cubic boron nitride, point defect Mn_B, charge 0, spin 2, about D2d symmetry, nucleus: B with 4 N at 1.54 to 1.58 Å, 2.6 Å from the atom with the most spin, mean of 8 alike by r²SCAN on HSE06 geometries (remark: the ground state is unsure; the sign means little, as η is near 1) → nuclear quadrupole coupling constant of ¹¹B -0.25 MHz